{"formula": "gas-phase dissociative ionization e⁻ + Te(SMe)2 → Te(SMe) + SMe⁺ (rearranged) + 2 e⁻", "xc": "B2GP-PLYP-D3(BJ)//ωB97X-D3(BJ)", "remark": "not checked against measurements", "0 K thermochemical threshold energy [eV]": 10.01}
{"formula": "gas-phase dissociative electron attachment e⁻ + Zr(vinyl)(NMe2)3 → Zr(vinyl)(NMe2)2 + NMe2⁻", "xc": "ωB97M-V//ωB97X-D3(BJ)", "remark": "not checked against measurements", "0 K thermochemical threshold energy [eV]": 3.32}
{"formula": "gas-phase dissociative electron attachment e⁻ + SbCl2(NEt2) → SbCl(NEt2)⁻ + Cl", "xc": "r2SCAN-D4//ωB97X-D3(BJ)", "remark": "not checked against measurements", "0 K thermochemical threshold energy [eV]": 2.07}
{"formula": "the gas-phase dissociative electron attachment e⁻ + Mg(EtCp)F → Mg(EtCp) + F⁻", "xc": "ωB97M-V//ωB97X-D3(BJ)", "remark": "not checked against measurements", "0 K thermochemical threshold energy [eV]": 2.81}
{"formula": "gas-phase dissociative electron attachment e⁻ + GaCl2(hmds) → GaCl(hmds) + Cl⁻", "case": "hmds: bis(trimethylsilyl)amido", "xc": "PBE0-D3(BJ)//ωB97X-D3(BJ)", "remark": "not checked against measurements", "0 K thermochemical threshold energy [eV]": 0.75}
{"formula": "gas-phase dissociative ionization e⁻ + Se(tBu)2 → Se(tBu) + tBu⁺ + 2 e⁻", "xc": "r2SCAN-D4//ωB97X-D3(BJ)", "remark": "not checked against measurements", "0 K thermochemical threshold energy [eV]": 8.88}
{"formula": "gas-phase dissociative electron attachment e⁻ + CrO2(OH)(OiPr) → CrO(OH)(OiPr)⁻ + O", "xc": "ωB97M-V//ωB97X-D3(BJ)", "remark": "not checked against measurements; the double hybrid and the other functionals disagree", "0 K thermochemical threshold energy [eV]": 2.16}
{"formula": "MnH(CO)3⁻ + CO⁺ ion-pair channel of gas-phase MnH(CO)4 under electron impact", "xc": "CCSD(T)//ωB97X-D3(BJ)", "remark": "not checked against measurements; some of this molecule's thresholds have a large triples correction", "0 K thermochemical threshold energy [eV]": 14.16}
{"formula": "gas-phase ion-pair formation e⁻ + HfCl3(OEt) → HfCl2(OEt)⁺ + Cl⁻ + e⁻", "xc": "CCSD(T)//ωB97X-D3(BJ)", "remark": "not checked against measurements", "0 K thermochemical threshold energy [eV]": 8.81}
{"formula": "gas-phase dissociative ionization e⁻ + BMe2(CH2Ph) → BMe2 + CH2Ph⁺ + 2 e⁻", "xc": "ωB97M-V//ωB97X-D3(BJ)", "remark": "not checked against measurements", "0 K thermochemical threshold energy [eV]": 11.14}
{"formula": "gas-phase dissociative ionization e⁻ + GeMe3(NiPr2) → GeMe3 + NiPr2⁺ (rearranged) + 2 e⁻", "xc": "B2GP-PLYP-D3(BJ)//ωB97X-D3(BJ)", "remark": "not checked against measurements", "0 K thermochemical threshold energy [eV]": 7.76}
{"formula": "gas-phase dissociative ionization e⁻ + ScEt2(NH2) → ScEt2⁺ (rearranged) + NH2 + 2 e⁻", "xc": "CCSD(T)//ωB97X-D3(BJ)", "remark": "not checked against measurements", "0 K thermochemical threshold energy [eV]": 9.85}
{"formula": "gas-phase dissociative ionization e⁻ + V(NtBu)I3 → VI3⁺ + NtBu + 2 e⁻", "xc": "PBE0-D3(BJ)//ωB97X-D3(BJ)", "remark": "not checked against measurements; the double hybrid and the other functionals disagree", "0 K thermochemical threshold energy [eV]": 12.24}
{"formula": "the gas-phase ion-pair formation e⁻ + WO2(OMe)2 → WO(OMe)2⁺ + O⁻ + e⁻", "xc": "CCSD(T)//ωB97X-D3(BJ)", "remark": "not checked against measurements", "0 K thermochemical threshold energy [eV]": 12.77}
{"formula": "the gas-phase dissociative ionization e⁻ + AlCl2(hmds) → AlCl(hmds)⁺ (rearranged) + Cl + 2 e⁻", "case": "hmds: bis(trimethylsilyl)amido", "xc": "ωB97M-V//ωB97X-D3(BJ)", "remark": "not checked against measurements", "0 K thermochemical threshold energy [eV]": 11.05}
{"formula": "electron-impact fragmentation of Hf(GeH3)Cl3 gas into the positive ion HfCl3⁺ and the negative ion GeH3⁻", "xc": "CCSD(T)//ωB97X-D3(BJ)", "remark": "not checked against measurements", "0 K thermochemical threshold energy [eV]": 8.85}
{"formula": "the gas-phase ion-pair formation e⁻ + MnCp(CO)(OH2) → MnCp(OH2)⁻ (as loosely held pieces) + CO⁺ + e⁻", "xc": "r2SCAN-D4//ωB97X-D3(BJ)", "remark": "not checked against measurements; a ground state's spin is unsure", "0 K thermochemical threshold energy [eV]": 14.49}
{"formula": "NbF5⁻ + H2O⁺ ion-pair channel of gas-phase NbF5(OH2) under electron impact", "xc": "CCSD(T)//ωB97X-D3(BJ)", "remark": "not checked against measurements", "0 K thermochemical threshold energy [eV]": 11.46}